- K2CaCdSb2 (P-4m2), +2.4% uniaxial strain along [100], other dimensions held: hybrid DFT (HSE06) nearest-neighbor distance averaged over all atoms 3.266 Å, minimum distance from K to its nearest neighbors 3.661 Å, d_max from K to its first coordination shell 3.937 Å
- BaMg2In2 (I4/mmm), fixed BaMg2Au2 cell: DFT (r2SCAN) nearest-neighbor distance averaged over all atoms 2.960 Å, mean distance d_avg of the 5 nearest atoms from the In site 2.836 Å
- Sr4SiGeO8 (F222), +2.25% [100]/[001] shear strain: hybrid DFT (HSE06) nearest-neighbor distance averaged over all atoms 1.924 Å, minimum distance from O to its nearest neighbors 1.647 Å, d_max from O to its first coordination shell 1.759 Å
- CdSiN2 (R-3m), fixed CdCN2 cell: DFT (r2SCAN) nearest-neighbor distance averaged over all atoms 1.724 Å, mean distance d_avg of the 2 nearest atoms from the Si site 1.557 Å
- MgZn2Al3 (Cmmm), fixed MgZn2Ga3 cell: DFT (PBEsol) nearest-neighbor distance averaged over all atoms 2.808 Å, mean distance d_avg of the 12 nearest atoms from the Al site 2.859 Å
- BaCa2I6 (R-3m), fixed BaPb2I6 cell: r²SCAN+rVV10 nearest-neighbor distance averaged over all atoms 3.262 Å, mean distance d_avg of the 6 nearest atoms from the Ca site 3.193 Å
- Ti4MoAl (P4/mmm), fixed V4MoAl cell: DFT (r2SCAN) nearest-neighbor distance averaged over all atoms 2.611 Å, mean distance d_avg of the 14 nearest atoms from the Ti site 2.800 Å
- HfZrSiP (R3m), fixed HfZrAsP cell: DFT (r2SCAN) nearest-neighbor distance averaged over all atoms 2.634 Å, mean distance d_avg of the 6 nearest atoms from the Si site 2.742 Å